{"formula": "Ti3V2C5", "case": "(010) film, about 8 Å thick, with Zr for the outermost Ti", "xc": "PBEsol", "mean density of states in a window of roughly ±0.2 eV centred on E_F [states/eV per atom]": 0.270}
{"formula": "tetragonal TlCuF₃ (100)", "sg": "#140", "case": "t_film = 11.9 Å", "xc": "PBEsol", "mean density of states in a window of roughly ±0.2 eV centred on E_F [states/eV per atom]": 0.259}
{"formula": "WCo₂Ni", "case": "(100) slab, film thickness ca. 9 Å, Miller indices {110} referred to the underlying tetragonal lattice", "xc": "PBEsol", "mean density of states in a window of roughly ±0.2 eV centred on E_F [states/eV per atom]": 1.420}
{"formula": "cubic TaMoNiAl (110)", "sg": "#216", "case": "t_film = 4.3 Å", "xc": "vdW-DF3-opt2", "mean density of states in a window of roughly ±0.2 eV centred on E_F [states/eV per atom]": 0.743}
{"formula": "orthorhombic Rh₂ZnB", "sg": "#63", "xc": "HISS", "mean density of states in a window of roughly ±0.2 eV centred on E_F [states/eV per atom]": 0.249}
{"formula": "cubic TiW₃ (110)", "sg": "#225", "case": "t_film = 4.4 Å", "xc": "r²SCAN", "mean density of states in a window of roughly ±0.2 eV centred on E_F [states/eV per atom]": 1.063}
{"formula": "La2Pd4P3", "sg": "I-4m2", "xc": "HSE06", "mean density of states in a window of roughly ±0.2 eV centred on E_F [states/eV per atom]": 0.179}
{"formula": "YRh₂Ga₂", "case": "(100) slab, ~8 Å thick, indexed on the ordered crystal's axes, outermost Ga replaced by Zn", "xc": "HSE06", "mean density of states in a window of roughly ±0.2 eV centred on E_F [states/eV per atom]": 0.355}
{"formula": "orthorhombic MoRh₂ (100)", "sg": "#62", "case": "t_film = 7.1 Å", "xc": "r²SCAN", "mean density of states in a window of roughly ±0.2 eV centred on E_F [states/eV per atom]": 1.108}
{"formula": "rhombohedral Ta₇Ir₆ (10-11)", "sg": "#166", "case": "t_film = 4.5 Å", "xc": "r2SCAN+SOC", "mean density of states in a window of roughly ±0.2 eV centred on E_F [states/eV per atom]": 1.093}
{"formula": "TiRh₂", "case": "(010) slab, ca. 12 Å thick, outermost titanium exchanged for manganese", "xc": "HSE03", "mean density of states in a window of roughly ±0.2 eV centred on E_F [states/eV per atom]": 0.747, "spin polarization near the Fermi level [%]": -5.70, "highest spin magnetic moment among all atomic sites [Bohr magnetons]": 4.410}
{"formula": "hexagonal Ti₆ZnAs₂ (10-10)", "sg": "#189", "case": "t_film = 17.8 Å", "xc": "r2SCAN+D3(BJ)", "mean density of states in a window of roughly ±0.2 eV centred on E_F [states/eV per atom]": 0.905}
{"formula": "tetragonal Ta₄MoC₄ (100)", "sg": "#87", "case": "t_film = 6.9 Å", "xc": "r²SCAN", "mean density of states in a window of roughly ±0.2 eV centred on E_F [states/eV per atom]": 0.481}
{"formula": "BaIrIn2", "sg": "Cmcm", "case": "(110) surface, 4.1 Å film", "xc": "r2SCAN+D3(BJ)-ATM", "mean density of states in a window of roughly ±0.2 eV centred on E_F [states/eV per atom]": 0.456}
{"formula": "tetragonal Pt₄Pd₄Bi", "sg": "#139", "xc": "BEEF-vdW", "mean density of states in a window of roughly ±0.2 eV centred on E_F [states/eV per atom]": 1.009}
{"formula": "Ba2Al", "sg": "C2/m", "xc": "r²SCAN", "mean density of states in a window of roughly ±0.2 eV centred on E_F [states/eV per atom]": 1.214}
{"formula": "Pd₂Te", "case": "(001) slab, ca. 12 Å thick, outermost palladium exchanged for silver", "xc": "HSE06", "mean density of states in a window of roughly ±0.2 eV centred on E_F [states/eV per atom]": 0.430}
{"formula": "tetragonal Nb₅Mo₄Cu (101)", "sg": "#123", "case": "t_film = 9.4 Å", "xc": "HSE06", "mean density of states in a window of roughly ±0.2 eV centred on E_F [states/eV per atom]": 0.634}
{"formula": "cubic La₂RuPd (110)", "sg": "#225", "case": "t_film = 5.0 Å", "xc": "HSE06", "mean density of states in a window of roughly ±0.2 eV centred on E_F [states/eV per atom]": 0.445}
{"formula": "orthorhombic Pd₄Ni₂Ge₂Si", "sg": "#38", "xc": "HSE06", "mean density of states in a window of roughly ±0.2 eV centred on E_F [states/eV per atom]": 0.191}
{"formula": "tetragonal Ti₄AgAl₅", "sg": "#123", "xc": "PBEsol", "mean density of states in a window of roughly ±0.2 eV centred on E_F [states/eV per atom]": 0.744, "arithmetic mean of the Voigt and Reuss shear moduli [GPa]": 61.04, "Hill-averaged Young's modulus [GPa]": 156.4, "elastic stiffness constant C11 [GPa]": 207.4, "elastic stiffness constant C12 [GPa]": 53.44, "elastic stiffness constant C13 [GPa]": 98.41}
{"formula": "IrCo2Ni", "sg": "P-6m2", "case": "(11-20) surface, 6.5 Å film", "xc": "LDA", "mean density of states in a window of roughly ±0.2 eV centred on E_F [states/eV per atom]": 1.723, "spin polarization near the Fermi level [%]": -41.20, "highest spin magnetic moment among all atomic sites [Bohr magnetons]": 1.851}
{"formula": "monoclinic Hf₂Ni₂Zn₃ (100)", "sg": "#12", "case": "t_film = 8.2 Å", "xc": "optPBE-vdW", "mean density of states in a window of roughly ±0.2 eV centred on E_F [states/eV per atom]": 0.800}
{"formula": "tetragonal TiW₂", "sg": "#139", "xc": "HSE12s", "mean density of states in a window of roughly ±0.2 eV centred on E_F [states/eV per atom]": 0.862, "average Fermi velocity [10⁵ m/s]": 4.663}